Computed values

Formula  Space group  Case  Method  Remark  Result
tetragonal Hg2SSe  I-42d  (110) slab, 8.5 Å film  HISS  -  electron affinity 4.54 eV
Ba2SnBiO6  Fm-3m  -  MACE-MPA-0 (machine-learned potential)  -  volume 16.0 Å³/atom
tetragonal Zn2NiFe  P4mm  -  HSE06  -  density of states within about 0.4 eV of the Fermi level 0.288 states/eV per atom; spin polarisation near the Fermi level -28.95 %; largest spin moment on one atom 3.196 μB
cubic PdMoTiZr  F-43m  neutral vacant Mo site, 32-atom cell  PBEsol  -  density of states within about 0.4 eV of the Fermi level 0.703 states/eV per atom
tetragonal Ga3InAu4Sr2  P-4m2  neutral vacant Ga site (4-fold site), 30-atom cell, from the pure elements  PET-MAD-S 1.6 (machine-learned potential)  -  defect formation energy 0.98 eV
RbK3Na2As2  P3m1  neutral H interstitial, 32-atom cell  HSE06  doubtful  net spin moment of the cell 1 μB
monoclinic Al2GaAs3  Pm  neutral vacant As site (site 1 of 6), 24-atom cell, from the pure elements  PET-OMat-S (machine-learned potential)  -  defect formation energy 3.25 eV
trigonal Ru2Mo3Nb4  P-3m1  (0001) slab, 8.2 Å film  r2SCAN  -  mean distance to the nearest neighbour 2.595 Å; distance between the film's outermost nuclei 6.889 Å; shortest distance between two atoms 2.479 Å